Simulation summary

DFT-r2SCAN run on Ti2N in P42/mnm, Cl trapped at a vacancy of N, Cl next to 6 Ti finished: d_min(Cl-Ti) = 2.22 Å, distance from Cl to the nearest ideal N lattice site (vacant) = 0.00 Å